DFT results

At the r²SCAN level, the (110) Al5Ni2Co2Rh surface (space group P4/mmm, No. 123) (4.0 Å thick film) shows a surface energy of 2.02 J/m².

At the r²SCAN+SOC level, the (110) BiSnInMg surface (space group P4mm, No. 99) (9.7 Å thick film) (remark: doubtful: it includes the strain energy of another functional's geometry) shows a surface energy of 0.31 J/m².

At the PET-OMat-S (machine-learned potential) level, the (111) Ga2Ti6C surface (space group Fm-3m, No. 225) (14.0 Å thick film) shows a surface energy of 1.67 J/m².

According to SG4, the (010) GaZn5Ca6 surface (space group Cmmm, No. 65) (22.9 Å thick film) (remark: doubtful: it includes the strain energy of another functional's geometry) has a surface energy of 0.77 J/m².